DFT results

the gas-phase reaction Se(CF3)2 → Se(CF3) + CF3 by ωB97M-V//PBE0-D3(BJ) -> BDE at 298 K 263.5 kJ mol⁻¹, ΔrG (298 K, 1 bar) 209 kJ mol⁻¹, ΔrG (500 K, 1 bar) 170 kJ mol⁻¹, ΔrG (700 K, 1 bar) 132 kJ mol⁻¹
gas-phase reaction SnCl3(SMe) → SnCl3 + SMe by PBE0-D3(BJ) (remark: not checked against measurements) -> BDE at 298 K 259.1 kJ mol⁻¹, ΔrS(298 K, 1 bar) 163 J/(mol K)